formula; case; theory; remark; work function Φ of the adsorbate/substrate system [eV]
adsorbate-free Ti(0001); reacted RuO4 (split into ORu (on Ti) and 3 × O (on Ti)), coverage = 0.84/nm2; r2SCAN on r2SCAN+rVV10 geometries; other products may be lower; 4.19
bare Ir(111); reacted MgCp2 (split into C5H5Mg (on Ir) and C5H5 (on Ir)), coverage 0.98 per nm²; r2SCAN on r2SCAN+rVV10 geometries; other products may be lower; 4.67